monoclinic Ag₄BeF₆ (No. 9) by r2SCAN shifted to the HSE06 gap => calculated absorption threshold measured from the band-gap energy 0.46 eV, energy at which direct absorption first reaches 10 per micrometre 3.81 eV, coefficient of direct absorption for 589 nm light 0.00 per μm, ideal solar cell efficiency for a 0.5 μm thick absorber with direct absorption only 7.5 %
rhombohedral Ag₃In₃S₈Sn (No. 166) by r2SCAN shifted to the HSE06 gap => calculated absorption threshold measured from the band-gap energy 0.19 eV, energy at which direct absorption first reaches 10 per micrometre 3.24 eV, coefficient of direct absorption for 589 nm light 2.3 per μm, ideal solar cell efficiency for a 0.5 μm thick absorber with direct absorption only 23.5 %
tetragonal Co₂CuO₄ (No. 141) by r2SCAN+U shifted to the HSE06 gap => calculated absorption threshold measured from the band-gap energy 0.14 eV, energy at which direct absorption first reaches 10 per micrometre 2.96 eV, coefficient of direct absorption for 589 nm light 0.00 per μm, ideal solar cell efficiency for a 0.5 μm thick absorber with direct absorption only 9.6 %
monoclinic Np₂Rb₃S₆Y (No. 12) by r2SCAN+rVV10 shifted to the HSE06 gap => calculated absorption threshold measured from the band-gap energy 0.27 eV, energy at which direct absorption first reaches 10 per micrometre 2.14 eV, coefficient of direct absorption for 589 nm light 9.6 per μm, ideal solar cell efficiency for a 0.5 μm thick absorber with direct absorption only 22.1 %